Computed values

When the (010) face of Au3InAl [P21/m] (8.5 Å film) is calculated with DFT-LDA, the WF is 4.66 eV.
We ran rVV10 on an ultrathin sheet of PdCuBr6 [C2/m] (2 layers) and found that its WF is 6.26 eV.